DFT results

1. TaSiTe (P4/nmm), I incorporated on the Te sublattice (I_Te), on 1 of 8 sublattice sites: rVV10 DOS near E_F (about ±0.4 eV) 0.475 states/eV per atom
2. TaMnFe2Co4As4 (Pm): rMS-RPBEl DOS near E_F (about ±0.4 eV) 0.576 states/eV per atom, spin polarization near E_F -13.60 %, maximum spin magnetic moment on a single atom 3.580 μB
3. Mg4Te3SO16 (P-43m): r2SCAN meta-GGA 50th-percentile optical transition energy 10.31 eV
4. Au2In2Bi (Cmc21): GGA-PBEsol formation energy -0.14 eV atom⁻¹